Calculations on In on Hf's site in monoclinic HfO2 [P21/c] (charge -1) with DFT (r2SCAN) yield a distance of the indium atom from its nominal lattice position of 0.05 Å.